crystal & space group & case & theory & remark & result \\
\hline
vulcanite cupric telluride & Pmmn & r2SCAN-relaxed structure, a < b < c & r2SCAN with spin–orbit coupling + Boltzmann transport with a constant mean free path & the same calculation in r2SCAN missed its lab check; without dispersion, so weakly bound layers or chains may lie too far apart; the lattice has imaginary phonons at 295 K in one or more functionals; so anisotropic that a polycrystal's value can lie far from the mean; numerically unsure, as it hardly conducts in one direction & ordinary R$_{H}$ (B ∥ a, B → 0, 295 K) 0.269 ×10⁻¹⁰ m³/C; normal Hall coefficient at 295 K (low field along b, negative for n-type conduction) -1.53 ×10⁻¹⁰ m³/C; ordinary part of the weak-field Hall coefficient at 295 K for H//c (R$_{H}$ < 0 if electron-like) 1.06 ×10⁻¹⁰ m³/C; directionally averaged low-field Hall coefficient R$_{0}$ at T = 295 K -0.068 ×10⁻¹⁰ m³/C \\
LaRh & Cmcm & r2SCAN-relaxed structure, a < c < b & r2SCAN + Boltzmann transport with a constant relaxation time & this method missed its lab check on Hall coefficients for a constant mean free path & ordinary R$_{H}$ (B ∥ a, B → 0, 295 K) -5.25 ×10⁻¹⁰ m³/C; normal Hall coefficient at 295 K (low field along b, negative for n-type conduction) 9.04 ×10⁻¹⁰ m³/C; ordinary part of the weak-field Hall coefficient at 295 K for H//c (R$_{H}$ < 0 if electron-like) -26.7 ×10⁻¹⁰ m³/C; directionally averaged low-field Hall coefficient R$_{0}$ at T = 295 K -7.62 ×10⁻¹⁰ m³/C \\
Ca$_{2}$Cu$_{2}$Ga & Immm & r2SCAN-relaxed structure, a < b < c & PBEsol + Boltzmann transport with a constant relaxation time & the same calculation in r2SCAN missed its lab check on Hall coefficients for a constant mean free path; the mean Hall coefficient's sign depends on the scattering that is assumed; so anisotropic that a polycrystal's value can lie far from the mean & ordinary R$_{H}$ (B ∥ a, B → 0, 295 K) -3.24 ×10⁻¹⁰ m³/C; normal Hall coefficient at 295 K (low field along b, negative for n-type conduction) 0.737 ×10⁻¹⁰ m³/C; ordinary part of the weak-field Hall coefficient at 295 K for H//c (R$_{H}$ < 0 if electron-like) 1.03 ×10⁻¹⁰ m³/C; directionally averaged low-field Hall coefficient R$_{0}$ at T = 295 K -0.490 ×10⁻¹⁰ m³/C \\
A15 SnTa$_{3}$ & - & r2SCAN-optimized geometry & r2SCAN with spin–orbit coupling + Boltzmann transport with a constant mean free path & the same calculation in r2SCAN missed its lab check & normal Hall coefficient at 295 K (low field, negative for n-type conduction) 3.45 ×10⁻¹⁰ m³/C \\
GaLi & Fd-3m & r2SCAN-optimized geometry & PBEsol + Boltzmann transport with a constant mean free path & the same calculation in r2SCAN missed its lab check; may not be converged & normal Hall coefficient at 295 K (low field, negative for n-type conduction) -7.41 ×10⁻¹⁰ m³/C \\
CoNb$_{4}$P & P4/mcc & r2SCAN-optimized geometry & PBEsol + Boltzmann transport with a constant relaxation time & the same calculation in r2SCAN missed its lab check on Hall coefficients for a constant mean free path; the mean Hall coefficient's sign depends on the scattering that is assumed & ordinary R$_{H}$ (B ∥ a, B → 0, 295 K) -2.35 ×10⁻¹⁰ m³/C; ordinary part of the weak-field Hall coefficient at 295 K for H//c (R$_{H}$ < 0 if electron-like) 1.28 ×10⁻¹⁰ m³/C; directionally averaged low-field Hall coefficient R$_{0}$ at T = 295 K -1.14 ×10⁻¹⁰ m³/C \\
Pb$_{3}$Sr & Pm-3m & r2SCAN-optimized geometry & HSE06 + Boltzmann transport with a constant relaxation time & the same calculation in r2SCAN missed its lab check on Hall coefficients for a constant mean free path; the lattice has imaginary phonons at 295 K in one or more functionals & normal Hall coefficient at 295 K (low field, negative for n-type conduction) -9.68 ×10⁻¹⁰ m³/C \\
Hg$_{2}$In$_{2}$Sr & I4/mmm & r2SCAN-optimized geometry & r2SCAN with spin–orbit coupling + Boltzmann transport with a constant mean free path & the same calculation in r2SCAN missed its lab check; a component's sign depends on the scattering that is assumed & ordinary R$_{H}$ (B ∥ a, B → 0, 295 K) 2.50 ×10⁻¹⁰ m³/C; ordinary part of the weak-field Hall coefficient at 295 K for H//c (R$_{H}$ < 0 if electron-like) 0.145 ×10⁻¹⁰ m³/C; directionally averaged low-field Hall coefficient R$_{0}$ at T = 295 K 1.72 ×10⁻¹⁰ m³/C \\